Computed values

double perovskite Cs2NaInF6 by an optimally tuned hybrid (PBE-based) -> tuned short-range exact-exchange admixture 39.6 %, spread Ω of the Wannier function used in the optimal tuning 5.15 Å²